Computed values

Q: What does hybrid DFT (HSE06) give for the Pt_Au defect in L10 AuCu (on 1 of 16 sublattice sites)?
A: The density of states within about 0.4 eV of the Fermi level is 0.215 states/eV per atom.